First-principles data

AlP (F-43m) with C on 6.25% of the P sites (1.5×10²¹ cm⁻³), periodic array of neutral dopants, at the undoped r2SCAN lattice, site symmetry -43m by r²SCAN (remark: not checked against measurements) → mean nearest-neighbor distance of C 2.015 Å, displacement of C from the lattice site 0.00 Å, mean nearest-neighbor distance of the replaced atom in the undoped host 2.372 Å